gas-phase reaction InH2Cl → InH2 + Cl by PBE0-D3(BJ) → In-Cl distance to the leaving ligand in the reactant 2.345 Å, total Wiberg-Mayer bond order to the leaving ligand 0.90, relaxed force constant of the bond that breaks 194 N/m, Bader charge on the leaving ligand in the reactant -0.63 e, electronic dissociation energy to unrelaxed fragments 424 kJ/mol